Computed values

We ran PBEsol on r2SCAN geometries on slip by 1/6[11-2] on (111) in AlSb (space group F-43m) (in the glide set) (remark: not checked against measurements) and found that its unstable stacking fault energy γ_usf with relaxation only normal to the slip plane is 1097 mJ/m² and its GSFE at full slip (normal relaxation only) is 24.0 mJ/m².
We ran HSE06 on r2SCAN geometries on the γ-line for a rigid shift of 1/2[1-10] on the (111) plane of cadmium(II) selenide (space group F-43m, #216) (slip between the widely spaced atomic planes (shuffle)) (remark: not checked against measurements) and found that its unstable stacking fault energy γ_usf with relaxation only normal to the slip plane is 536 mJ/m².
When the γ-line for a rigid shift of 1/6[11-2] on the (111) plane of Cu3Au (space group Pm-3m, #221) (interplanar spacing at the slip plane 2.09 Å, 3% compressive strain normal to the slip plane, work against the constant normal stress included) is calculated with PBEsol on r2SCAN geometries (remark: not checked against measurements), the unstable stacking fault energy γ_usf with relaxation only normal to the slip plane is 262 mJ/m² and the GSFE at full slip (normal relaxation only) is 207 mJ/m².
When glide by [010] on the (101) slip plane of titanium digermanide (space group Fddd, #70) (glide-plane interlayer distance 1.03 Å, b the shortest and c the longest cell axis) is calculated with RPBE on r2SCAN geometries (remark: not checked against measurements), the γus (normal and lateral relaxation) is 1455 mJ/m².
We ran RPBE on r2SCAN geometries on slip by [100] on (011) in WSi2 (space group I4/mmm) (between atomic planes 0.96 Å apart, under 3% compressive strain along the plane's normal, counting the work against that constant stress) (remark: not checked against measurements) and found that its unstable stacking fault energy γ_usf with relaxation only normal to the slip plane is 2451 mJ/m².
We ran r²SCAN on the γ-line for a rigid shift of 1/3[2-1-10] on the (0001) plane of carborundum (space group P6_3mc, #186) (4H polytype, shuffle set, n = 2×10²⁰ cm⁻³) (remark: not checked against measurements) and found that its unstable stacking fault energy γ_usf with relaxation only normal to the slip plane is 4198 mJ/m², its normalised shear displacement at the peak of the γ-line, out-of-plane relaxation only is 0.5 and its ideal shear strength (atoms relaxed only normal to the slip plane) is 43.77 GPa.
We ran RPBE on r2SCAN geometries on the γ-line for a rigid shift of 1/3[11-2-3] on the (01-11) plane of titanium diboride (space group P6/mmm, #191) (slip between atomic layers separated by 1.35 Å) (remark: not checked against measurements) and found that its unstable stacking fault energy γ_usf with relaxation only normal to the slip plane is 4183 mJ/m².
When slip by [1-10] on (112) in TaP (space group I41md) (between atomic planes 1.81 Å apart) is calculated with LDA on r2SCAN geometries (remark: not checked against measurements), the unstable stacking fault energy γ_usf with relaxation only normal to the slip plane is 3159 mJ/m².
We ran PBEsol on r2SCAN geometries on the γ-line for a rigid shift of 1/2[1-10] on the (111) plane of zinc(II) selenide (space group F-43m, #216) (glide-set plane) (remark: not checked against measurements) and found that its γus (normal and lateral relaxation) is 750 mJ/m².
We ran PBEsol on r2SCAN geometries on the γ-line for a rigid shift of 1/2[1-10] on the (111) plane of scandium trialuminide (space group Pm-3m, #221) (cut at d = 2.34 Å, in-plane biaxial strain ε∥ = +2% (tension positive)) (remark: not checked against measurements) and found that its γus (normal and lateral relaxation) is 664 mJ/m².
We ran r²SCAN on slip by 1/6[11-2] on (111) in InSb (space group F-43m) (in the glide set, under 3% compressive strain along the plane's normal, counting the work against that constant stress) (remark: not checked against measurements) and found that its unstable stacking fault energy γ_usf with relaxation only normal to the slip plane is 1005 mJ/m², its normalised shear displacement at the peak of the γ-line, out-of-plane relaxation only is 0.5, its ideal shear strength (atoms relaxed only normal to the slip plane) is 12.34 GPa and its GSFE at full slip (normal relaxation only) is 42.9 mJ/m².
When slip by 1/2[1-10] on (111) in ZnS (space group F-43m) (in the shuffle set, under 2% tensile biaxial strain in the plane) is calculated with LDA on r2SCAN geometries (remark: not checked against measurements), the γus (normal and lateral relaxation) is 899 mJ/m².
We ran LDA on r2SCAN geometries on the γ-line for a rigid shift of 1/2[1-10] on the (111) plane of elemental silicon (space group Fd-3m, #227) (shuffle-set slip, 2×10²⁰ valence-band holes per cubic centimeter) (remark: not checked against measurements) and found that its unstable stacking fault energy γ_usf with relaxation only normal to the slip plane is 1488 mJ/m².
When glide by [100] on the (010) slip plane of tricopper germanide (space group Pmmn, #59) (slip between neighbouring atomic layers 2.08 Å apart, cell setting with b < c < a) is calculated with RPBE on r2SCAN geometries (remark: not checked against measurements), the γus (normal and lateral relaxation) is 332 mJ/m².
We ran r²SCAN on the γ-line for a rigid shift of 1/2[1-11] on the (110) plane of moly disilicide (space group I4/mmm, #139) (cut at d = 2.25 Å, in-plane biaxial strain ε∥ = +2% (tension positive)) (remark: not checked against measurements) and found that its unstable stacking fault energy γ_usf with relaxation only normal to the slip plane is 2394 mJ/m², its normalised shear displacement at the peak of the γ-line, out-of-plane relaxation only is 0.27 and its ideal shear strength (atoms relaxed only normal to the slip plane) is 31.33 GPa.
We ran r²SCAN on the γ-line for a rigid shift of 1/2[1-10] on the (111) plane of aluminium arsenide (space group F-43m, #216) (shuffle set, free-electron concentration of 2×10²⁰ cm⁻³) (remark: not checked against measurements) and found that its unstable stacking fault energy γ_usf with relaxation only normal to the slip plane is 1220 mJ/m², its normalised shear displacement at the peak of the γ-line, out-of-plane relaxation only is 0.5 and its ideal shear strength (atoms relaxed only normal to the slip plane) is 10.03 GPa.